Computed values

LDA run on Ca/Hf co-substituted wurtzite GaN with cation-site fractions of 4.17% Ca and 4.17% Hf, 0 GPa, Ga44Ca2Hf2N48 quasirandom supercell, single configuration (remark: not checked against measurements) finished: kt2 (electromechanical coupling) = 2.9 %
LDA run on wurtzite AlN containing 8.33 at.% erbium relative to total cations, 0 GPa, Al44Er4N48 quasirandom supercell, single configuration (remark: the same calculation in r2SCAN+rVV10 missed its lab check) finished: kt2 (electromechanical coupling) = 10.4 %
r2SCAN+rVV10 run on wurtzite AlN with Ca on 25% of the cation sites and Zr on 25% of the cation sites, stress-free, one quasi-random Al24Ca12Zr12N48 cell (remark: this method missed its lab check) finished: kt2 (electromechanical coupling) = 29.0 %
r2SCAN run on wurtzite AlN with In on 33.3% of the cation sites, (0001) film at 0% biaxial strain, one quasi-random Al32In16N48 cell (remark: the same calculation in r2SCAN+rVV10 missed its lab check) finished: kt2 (electromechanical coupling) = 4.9 %
r2SCAN+rVV10 run on wurtzite AlN with Zn on 8.33% of the cation sites and Ta on 4.17% of the cation sites, stress-free, one quasi-random Al42Zn4Ta2N48 cell (remark: this method missed its lab check) finished: kt2 (electromechanical coupling) = 7.6 %
PBEsol run on wurtzite Al0.75Sc0.25N with Gd on 16.7% of the cation sites, stress-free, one quasi-random Al28Sc12Gd8N48 cell (remark: the same calculation in r2SCAN+rVV10 missed its lab check) finished: kt2 (electromechanical coupling) = 20.5 %
r2SCAN run on wurtzite AlN containing 33.3 at.% scandium relative to total cations, (0001) epitaxial film, -1% biaxial strain, alloy modeled by one Al32Sc16N48 SQS (remark: the same calculation in r2SCAN+rVV10 missed its lab check) finished: kt2 (electromechanical coupling) = 14.1 %
r2SCAN run on wurtzite AlN containing 27.1 at.% scandium relative to total cations, (0001) epitaxial film, +1% biaxial strain, alloy modeled by one Al35Sc13N48 SQS (remark: the same calculation in r2SCAN+rVV10 missed its lab check) finished: kt2 (electromechanical coupling) = 20.1 %
LDA run on wurtzite ZnO containing 16.7 at.% magnesium relative to total cations, (0001) epitaxial film, +1% biaxial strain, alloy modeled by one Zn40Mg8O48 SQS (remark: not checked against measurements) finished: kt2 (electromechanical coupling) = 12.2 %
HSE06 run on Zn/Ti co-substituted wurtzite Al0.67Sc0.33N with cation-site fractions of 8.33% Zn and 8.33% Ti, 0 GPa, Al24Sc16Ti4Zn4N48 quasirandom supercell, single configuration (remark: the same calculation in r2SCAN+rVV10 missed its lab check; functionals disagree widely) finished: kt2 (electromechanical coupling) = 27.8 %
r2SCAN+rVV10 run on wurtzite Al0.67Sc0.33N containing 16.7 at.% yttrium relative to total cations, (0001) epitaxial film, -3% biaxial strain, alloy modeled by one Al24Sc16Y8N48 SQS (remark: this method missed its lab check) finished: kt2 (electromechanical coupling) = 13.7 %
r2SCAN run on Be/Ge co-substituted wurtzite AlN with cation-site fractions of 12.5% Be and 12.5% Ge, 0 GPa, Al36Be6Ge6N48 quasirandom supercell, single configuration (remark: the same calculation in r2SCAN+rVV10 missed its lab check) finished: kt2 (electromechanical coupling) = 4.2 %
PBEsol run on wurtzite GaN with Dy on 16.7% of the cation sites, stress-free, one quasi-random Ga40Dy8N48 cell (remark: not checked against measurements) finished: kt2 (electromechanical coupling) = 4.7 %
PBEsol run on wurtzite Al0.67Sc0.33N with Ca on 2.08% of the cation sites and Ti on 2.08% of the cation sites, stress-free, one quasi-random Al30Sc16TiCaN48 cell (remark: the same calculation in r2SCAN+rVV10 missed its lab check) finished: kt2 (electromechanical coupling) = 26.1 %
PBEsol run on wurtzite AlN with Sc on 25% of the cation sites, (0001) film at -2% biaxial strain, one quasi-random Al36Sc12N48 cell (remark: the same calculation in r2SCAN+rVV10 missed its lab check) finished: kt2 (electromechanical coupling) = 9.4 %
r2SCAN run on wurtzite Al0.75Sc0.25N containing 8.33 at.% boron relative to total cations, (0001) epitaxial film, +2% biaxial strain, alloy modeled by one Al32Sc12B4N48 SQS (remark: the same calculation in r2SCAN+rVV10 missed its lab check) finished: kt2 (electromechanical coupling) = 24.1 %